DFT results

crystal & space group & case & theory & remark & result \\
\hline
full-Heusler AlCo2Mn & - & - & OFR2 & - & volume 11.1 Å³ per atom \\
BiSrSeS & R3m, No. 160 & - & TPSS & - & calculated E_gap 0.00 eV \\
PtCoF6 & P-31c, No. 163 & - & HSE06 & - & calculated E_gap 3.13 eV \\
MoNbSe4 & P-3m1, No. 164 & -3% uniaxial strain along [11-20], other dimensions held & GFN1-xTB (tight binding) & doubtful: it relaxed to a cell whose proportions differ from the given one's by over 8% & density of states within about 0.4 eV of the Fermi energy 0.570 states/eV per atom; strain energy per atom 4.720 meV per atom; σ (uniaxial, tension positive) -3.941 GPa \\